Calculated properties

supported Ti_5 cluster on a single layer of MoS$_{2}$, no reaction with the surface by r2SCAN+rVV10 (remark: this method missed its lab check; rests on an intact structure that is metastable against reacting with the surface) => energy of the heaped or upright form less the flat-lying form 0.34 eV
zinc-blende InP [F-43m, no. 216], vacancy–H defect pair (V$_{\mathrm{P}}$–H$_{\mathrm{i}}$), charge +2, atom: In with 3 P at 2.50 to 2.51 Å, 3.0 Å from the defect by r2SCAN ΔSCF (remark: such values missed their lab check, which had only other elements; one k-point can split like atoms by about 0.3 eV) => In 3d binding energy shift with respect to the pristine bulk 1.04 eV, initial-state In 3d binding-energy shift with respect to the pristine crystal 1.06 eV, core-hole screening component of the indium 3d XPS chemical shift vs. the defect-free crystal -0.02 eV